At the r²SCAN level, a B2 RhSm(110) slab shows an E_surf of 1.22 J m⁻².

At the r²SCAN level, the (031) surface of NdAg6Zn6 in Immm shows an E_surf of 1.08 J m⁻².

At the r²SCAN level, the (130) surface of Sr-Pd-Zn compound Sr2Pd4Zn5 in Fmmm shows an E_surf of 0.97 J m⁻².

At the GGA-PBEsol level, the (001) surface of V2Cr2C3 (vanadium chromium carbide) in C2/m (NM calculation) shows an E_surf of 2.66 J m⁻².

At the r2SCAN+rVV10 level, an In2Se2Te(100) slab in I41md shows an E_surf of 0.49 J m⁻².

At the r²SCAN level, an O6SbScSr2(11-1) slab in P21/c shows an E_surf of 1.33 J m⁻².

According to r²SCAN, the (310) surface of Nb-Mo compound Nb5Mo in C2/m has an E_surf of 2.54 J m⁻².

According to r2SCAN+rVV10, the (001) surface of Zr3PtC (zirconium platinum carbide) in Cmcm has an E_surf of 2.36 J m⁻².

According to r2SCAN+rVV10, the (10-12) surface of CaMg2As2 (calcium magnesium arsenide) in P-3m1 has an E_surf of 0.92 J m⁻².

At the r²SCAN level, a C3O2Zr8(310) slab in C2/m shows an E_surf of 1.93 J m⁻².

At the r²SCAN level, an ordered SnTe0.75S0.25(010) slab in Pmn21 shows an E_surf of 0.15 J m⁻².

According to r²SCAN, the (10-11) surface of Fe3Co4Ge2 (iron cobalt germanide) in P-3m1 has an E_surf of 2.40 J m⁻².

At the r²SCAN level, the (101) surface of YPd2Si (yttrium palladium silicide) in Pnma shows an E_surf of 1.43 J m⁻².

At the r²SCAN level, the (01-12) surface of Gd15LuCu16O48 (gadolinium lutetium copper oxide) in R3 (remark: perhaps lowered by a distortion) shows an E_surf of 1.49 J m⁻².

At the r²SCAN level, an Ag24F8S7Se(10-10) slab in R3 shows an E_surf of 0.40 J m⁻².

At the r²SCAN level, the (111) surface of Nb11W5 in Pm-3m shows an E_surf of 2.90 J m⁻².

At the r²SCAN level, the (01-11) surface of Mg-Nb-Rh compound Mg5NbRh6 in P-3m1 shows an E_surf of 2.06 J m⁻².

According to r²SCAN, the (20-1) surface of SrMg2Ga2N4 (strontium magnesium gallium nitride) in Cm (remark: may be polar) has an E_surf of 1.49 J m⁻².

At the r²SCAN level, the (010) surface of Y4Fe3Al16 in Pm shows an E_surf of 1.43 J m⁻².

According to r²SCAN, the (013) surface of Rb2AgNbS4 (rubidium silver niobium sulfide) in Fddd has an E_surf of 0.20 J m⁻².

At the r²SCAN level, the (104) surface of Ti-Hg compound Ti5Hg3 in P4/mmm shows an E_surf of 1.50 J m⁻².

At the r²SCAN level, a CdCu2SSe3Si(001) slab in Cm (remark: may be polar) shows an E_surf of 0.96 J m⁻².

At the r2SCAN+rVV10 level, an ordered Mg0.2Hg0.8Te(510) slab in Cmc21 shows an E_surf of 0.25 J m⁻².

At the r²SCAN level, the (201) surface of Ba-Pd-Bi compound BaPd3Bi2 in C2/m shows an E_surf of 0.75 J m⁻².